Computed values

TASK on r2SCAN geometries run on InAlP₂ (space group P-4m2) with 12.5% of the Al atoms replaced by Ge (1.4×10²¹ cm⁻³), ordered alloy, neutral dopants in a periodic supercell, undoped r2SCAN lattice parameters, without SOC (remark: not checked against measurements) finished: share of the conduction band edge on Ge = 5.3 %, spin splitting of the conduction band edge (minority minus majority) = 0.057 eV
LAK on r2SCAN geometries run on AlSb (F-43m) with Ge on 3.12% of the Al sites (5.4×10²⁰ cm⁻³), periodic array of neutral dopants, at the undoped r2SCAN+rVV10 lattice, no spin-orbit coupling (remark: not checked against measurements) finished: share of the conduction band edge on Ge = 3.6 %, spin splitting of the conduction band edge (minority minus majority) = 0.025 eV